With HSE, we obtain for the (100) surface of CuAsSe2 in Pna21 (7.6 Å film) an E_vac − E_VBM of 5.53 eV.

Calculations on GaIn2PSb2(100) surface in I-4m2 (10.9 Å thick layer) with GGA-PBEsol yield an E_vac − E_VBM of 4.53 eV.

With r2SCAN+rVV10, we obtain for NiAs-type baria(11-20) surface (7.5 Å thick layer) an E_vac − E_VBM of 1.88 eV. Experimentally, BaO (Fm-3m) has an ionisation energy of 5 eV (photoemission threshold).

With GAM, we obtain for NaFr2AsBr6(110) surface in Fm-3m (15.6 Å thick layer) an E_vac − E_VBM of 5.93 eV.